DFT results

r²SCAN+U run on actinium copper oxide (Ac₂CuO₄) (#139) finished: shear modulus = 59 GPa, elastic modulus = 152 GPa
HSE06+D3 run on bismuth gallium telluride (BiGaTe₂) (#166) finished: magnetic moment per atom = 0.00 Bohr magnetons per atom
Meep, on r²SCAN run on osmium oxide (Os₃O₈) (#65), gap: HSE06, wavelength: 365, period: 100, width: 30, height: 150 finished: wire-grid extinction ratio (ER) at λ = 365 nm = 12.6 dB, TM transmittance of the wire-grid polarizer at 365 nm = 66 %
HSE06 hybrid DFT run on lithium copper telluride (LiCuTe) (#120) finished: calculated band gap = 2.02 eV